| Crystal | Symmetry | System | Functional | Remark | Substitution energy E_sub [eV] |
|---|---|---|---|---|---|
| CdHgSSe | Cm | Br substituting for S (site 1 of 4), 1 in 8 | r2SCAN+D3(BJ)-ATM | doubtful: it includes the strain energy of another functional's geometry | 0.10 |